Calculated properties

| Formula | Space group | System | Theory | Remark | Isotropic hyperfine coupling constant of ¹⁷⁷Hf [MHz] | Axial part (A∥ − A<sub>iso</sub>)/2 of the ¹⁷⁷Hf hyperfine tensor [MHz] |
|---|---|---|---|---|---|---|
| monoclinic hafnium oxide | P2<sub>1</sub>/c, #14 | complex formed by a vacancy on the oxygen sublattice and a tin-for-hafnium substitution (VO–SnHf), charge -1, spin 1/2, on the O site with 3 Hf at a mean 2.08 Å, about C1 symmetry, nucleus: Hf with 6 O at 2.03 to 2.24 Å, 3.0 Å from the atom with the most spin | DD-PBE0 on HSE06 geometries | the isotropic part lacks core polarization | 51.9 | 7.80 |